Computed values

YNiSi2 [Cmcm]
functional: PBEsol
crystallographic density Dx: 5.30 g/cm³
density of states at the Fermi energy: 0.50 per eV per atom

3C-SiC, temperature: 300
functional: r2SCAN
maximum directional lattice thermal conductivity at 300 K from the Boltzmann transport equation with r2SCAN: 491.71 W m-1 K-1
Tr(κL)/3 of the isotopically pure material at 300 K (BTE, r2SCAN functional): 571.96 W m-1 K-1
relative weight of four-phonon processes in the scattering of heat-conducting phonons at 300 K (r2SCAN Boltzmann transport): 1 %
phonon mean free path at 50% cumulative lattice thermal conductivity at 300 K (BTE, r2SCAN): 516.2 nm
lattice thermal conductivity along the a axis at 300 K from the Boltzmann transport equation with r2SCAN: 491.71 W m-1 K-1
lattice contribution to the thermal conductivity along b at 300 K (Boltzmann transport, r2SCAN meta-GGA): 491.71 W m-1 K-1
observed: thermal conductivity = 490 W/(m K) (β (3C), single crystal, 300 K)

K2CuAs [Cmcm]
functional: an independent-particle absorption spectrum (r²SCAN+rVV10, shifted to HSE06's gap)
birefringence value (Δn) at λ = 589 nm: 0.716
589 nm refractive index: 2.92
calculated optical absorption edge minus bandgap: 0.40 eV

BaRe2O8 [I-4m2]
functional: HSE06
calculated smallest direct gap: 5.58 eV

Mg3SnI6Cl2 [P-3m1]
functional: DD-r²SCANH with spin-orbit coupling
DD-r2SCANH minimum direct gap minus fundamental gap: 0.11 eV

GeMoO4 [I4_1/a, No. 88]
functional: r2SCAN
formation energy per atom: -1.7 eV atom⁻¹

Mn3GaC [Pm-3m]
functional: r2SCAN
magnetic moment per atom: 0.0 Bohr magnetons per atom
observed: saturation moment per atom = 0.852 μB (cubic perovskite, ferromagnetic cubic phase)

Li7Cr2O6F3 [C2/m]
functional: r2SCAN
magnetic moment per atom: 0.0 Bohr magnetons per atom

BaOsPF [P4/nmm, No. 129]
functional: r2SCAN
magnetic moment per atom: 0.0 Bohr magnetons per atom

Li2B2S5 [Cmcm]
functional: r²SCAN+rVV10
magnetic moment per atom: 0.0 Bohr magnetons per atom

BaTeS3 [R3c, No. 161]
functional: r2SCAN
calculated smallest direct gap: 1.49 eV
calculated band gap with SOC: 1.27 eV

BaIn2O4 [Fd-3m, No. 227]
functional: r2SCAN
formation energy per atom: -2.1 eV atom⁻¹

RuIrO4 [Cmmm, No. 65]
functional: r2SCAN
formation energy per atom: -1.1 eV atom⁻¹

Nb4CuSn2B [I4/mcm, No. 140]
functional: PBEsol
calculated band gap: 0.0 eV

KSrPt2P2 [P-3m1, No. 164]
functional: r²SCAN+rVV10
calculated band gap: 0.0 eV

RuPb2H6 [Fm-3m]
functional: G0W0@r²SCAN (with r²SCAN's spin-orbit coupling added)
minimum vertical band gap from one-shot GW with spin-orbit coupling: 2.15 eV
lowest direct bandgap relative to the fundamental bandgap (one-shot GW with spin-orbit interaction): 0.18 eV